We ran r²SCAN on NbFeSn [P-62m] and found that its mean atomic volume is 17 Å3/atom. When Sc5ZrN4 [F222] is calculated with r2SCAN+rVV10, the mean atomic volume is 14 Å3/atom. We ran HSE on Ca2 Mg1 O6 Te1 [P-1] and found that its mean atomic volume is 13 Å3/atom. We ran HSE on CaGaB3O7 [Cmme] and found that its mean atomic volume is 9 Å3/atom. When Au1 H4 O4 Rb1 [I222] is calculated with r2SCAN+rVV10, the mean atomic volume is 11 Å3/atom. We ran r2SCAN+rVV10 on K5 Pd7 Sc5 Te19 [P3m1] and found that its mean atomic volume is 28 Å3/atom. We ran r²SCAN on ordered Hf0.5Ti0.5O2 [I-4m2] and found that its mean atomic volume is 13 Å3/atom. When K1 La1 Se2 [R-3m] is calculated with r2SCAN+rVV10, the mean atomic volume is 32 Å3/atom. When ordered InSb0.5P0.5 [I-42d] is calculated with r2SCAN+rVV10, the mean atomic volume is 30 Å3/atom. We ran r²SCAN on Ba2 Pt1 [P42/mnm] and found that its mean atomic volume is 44 Å3/atom. When Be1 Ca1 S6 Si2 [P4/nbm] is calculated with r2SCAN+rVV10, the mean atomic volume is 21 Å3/atom. When Cd1 La2 Te4 [Fd-3m] is calculated with r2SCAN+rVV10, the mean atomic volume is 39 Å3/atom. When Li3ScCl6 [P63/mcm] is calculated with r2SCAN+rVV10, the mean atomic volume is 20 Å3/atom. When As1 Ga1 Ni5 [P4/mmm] is calculated with r²SCAN, the mean atomic volume is 12 Å3/atom. We ran r²SCAN on NbWB [C2/m] and found that its mean atomic volume is 13 Å3/atom. We ran r²SCAN on thallium magnesium fluoride fluoroperovskite and found that its mean atomic volume is 14 Å3/atom.